Simulation summary

Calculations on Y3ScO6 in R-3 (at 4 GPa) with DD-RSH-CAM yield a calculated smallest direct gap of 7.608 eV. Calculations on YAlCO in P63mc with OFR2 yield a calculated band gap of 1.47 eV. Calculations on Ga2AsPO6 in R3m with HSE06 yield a formation energy of -1.64 eV per atom. With rev-vdW-DF2, we obtain for Sc2GeBr2 in R-3m a volume of 24.4 Å³ per atom. Calculations on LaAu4In2 in I4/mmm with r2SCAN yield a formation energy of -0.58 eV per atom. Calculations on PbCO3 in R32 (on the lattice of BaCO3) with HSE06+BSE yield a binding energy of the lowest direct exciton of 0.744 eV, an energy of the lowest bright exciton of 3.638 eV and a refractive index at 589 nm with excitons of 2.138. Experimentally, unstrained PbCO3 (cerussite, Pnma) has a refractive index of 1.986 (single crystal, at 589 nm, mean of the principal indices). With r2SCAN, we obtain for Pt4NiHg in P4/mmm (on the lattice of Pt4NiZn) a density of states within about 0.2 eV of the Fermi level of 0.556 states/eV per atom, a spin polarisation near the Fermi level of -23.50 %, a largest spin moment on one atom of 0.997 μB and an orbital moment of the most magnetic element of 0.021 μB. Calculations on ScTiHfN in P-3m1 with r2SCAN yield a density of states within about 0.2 eV of the Fermi level of 0.724 states/eV per atom, a shear modulus (Hill average) of 58.81 GPa, a Young's modulus (Hill average) of 152.8 GPa, an elastic constant C11 of 239.8 GPa, an elastic constant C12 of 106.6 GPa and an elastic constant C13 of 53.36 GPa. Calculations on Y2TaCo2 in Immm with PBEsol yield a formation energy of -0.18 eV per atom. Calculations on ordered Ba0.5Sr0.5ZrAs2O8 in C2/m (+1.2% shear strain between [010] and [001]) with r2SCAN (remark: doubtful) yield a hole mass (harmonic mean over directions) of 4.138 m_e. With PBEsol, we obtain for CdSnS in P3m1 a formation energy of -0.23 eV per atom. With r2SCAN, we obtain for Pb4Fe3O8F in P4/mmm (at 3 GPa) a density of states within about 0.4 eV of the Fermi level of 0.167 states/eV per atom, a spin polarisation near the Fermi level of -53.11 % and a largest spin moment on one atom of 4.081 μB. Calculations on Y4Ga3Sn in Pmm2 with PBEsol yield a density of states within about 0.2 eV of the Fermi level of 0.771 states/eV per atom. Calculations on Ga4PBi3 in R3m with MS0 yield a density of states within about 0.2 eV of the Fermi level of 0.106 states/eV per atom. With PET-OMAD-S (machine-learned potential), we obtain for Rh2In2Sn in P-3m1 a formation energy of -0.44 eV per atom. Calculations on Ta5CoSi2 in P-4m2 with PBEsol (remark: without LO-TO splitting) yield a highest zone-center phonon of 316 cm⁻¹.